First-principles data

unterminated 4H-SiC(11-20) surface, surface Si atom (bonded to 3 C, and to Cl of the adsorbate; 0.1 Å below the adsorbate-free surface's top heavy atom; Si-C 1.78 to 1.87 Å, Si-adsorbate Cl 2.21 Å) beside intact adsorbed HfCl4, adsorbate coverage of 0.93 per nm² by r2SCAN on r2SCAN+rVV10 geometries -> Bader effective charge of silicon in the ground state 2.75 e, atoms-in-molecules (AIM) charge on Si with the core vacancy present and its charge counted 1.80 e
β-Si3N4 (0001) surface without adsorbates, Si atom (in H6NSi3; bonded to 2 H and N, and to N of the surface; Si-N 1.72 Å, Si-surface N 1.69 Å) of reacted trisilylamine (split into H6NSi3 (on N and Si) and 3 × H (on Si)), adsorbate coverage of 0.67 per nm² by r2SCAN on r2SCAN+rVV10 geometries (remark: the surface is metastable, as it has a lower form; other products may be lower) -> Bader effective charge of silicon in the ground state 2.84 e, atoms-in-molecules (AIM) charge on Si with the core vacancy present and its charge counted 2.31 e, core-hole-induced increase in the adsorbate's Bader electron count (overestimates CT) 0.55